DFT results

## fluorinated w-ZnO(10-10), 11.9 F nm⁻², surface F atom (bonded to Si of the adsorbate; level with the adsorbate-free surface's top heavy atom) beside reacted SiMe3Cl (split into C3H9Si (on F) and Cl (on Zn)), coverage 0.75 per nm²
r²SCAN ΔSCF on r²SCAN+rVV10 geometries results
remark: its lab check passed, but had no case like this; the surface is metastable, as it has a lower form; other products may be lower
F 1s binding energy (referenced to the vacuum level of the adsorbate-free surface, calibrated to one measured line): 692.19 eV

## clean Si(111)-(2×2) adatom–rest-atom surface, F atom (bonded to Si of the surface) of reacted HF (split into F (on Si) and H (on Si)), coverage 0.65 per nm²
HSE06 ΔSCF on r²SCAN+rVV10 geometries results
remark: the real surface's full reconstruction is left out; other products may be lower
F 1s binding energy (referenced to the vacuum level of the adsorbate-free surface, calibrated to one measured line): 690.49 eV